Computed values

ensemble Monte Carlo (on r2SCAN's valleys corrected by HSE06) gives iridarsenite (IrAs2) in P2_1/c, #14 a MC-simulated electron mobility μ_n along the applied field of 16 cm2/V·s, an average electron energy at 100 kV/cm of 0.048 eV, an average electron transit velocity for the first 50 nm traveled in a 100 kV/cm field of 0.13 10⁷ cm/s and an electron drift velocity under an applied field of 100 kV/cm of 0.13 10⁷ cm/s.
ensemble Monte Carlo (on r2SCAN's valleys corrected by HSE06, with an input set by hand) gives Cu4TiS4 in I-42m (bands: hse06, direction: fastest, kelvin: 300, field: 100, length: 50, mass: 2) (remark: with an input chosen by hand, with imaginary phonons left out) a MC-simulated electron mobility μ_n along the applied field of 16 cm2/V·s.
ensemble Monte Carlo (on r2SCAN's valleys corrected by HSE06) predicts that beta-NaGaO2 has a MC-simulated electron mobility μ_n along the applied field of 140 cm2/V·s, an average electron energy at 300 kV/cm of 0.094 eV, an average electron transit velocity for the first 50 nm traveled in a 300 kV/cm field of 1.47 10⁷ cm/s and an electron drift velocity under an applied field of 300 kV/cm of 1.53 10⁷ cm/s.
Monte Carlo on r2SCAN's valleys gives chalcopyrite ZnSiAs2 in I-42d, #122 (bands: r2scan, direction: fastest, kelvin: 300, field: 100, length: 50) a MC-simulated electron mobility μ_n along the applied field of 220 cm2/V·s.
ensemble Monte Carlo (on r2SCAN's valleys corrected by HSE06, with an input set by hand) gives Ba2ZnAs2 in Ibam (bands: hse06, direction: fastest, kelvin: 300, field: 100, length: 50, screening: 0.022) (remark: with an input chosen by hand) a MC-simulated electron mobility μ_n along the applied field of 110 cm2/V·s.
ensemble Monte Carlo (on r2SCAN's valleys corrected by HSE06) gives orthorhombic LaYTe3 in Cmcm, #63 a MC-simulated electron mobility μ_n along the applied field of 120 cm2/V·s and an average electron transit velocity for the first 50 nm traveled in a 100 kV/cm field of 1.06 10⁷ cm/s.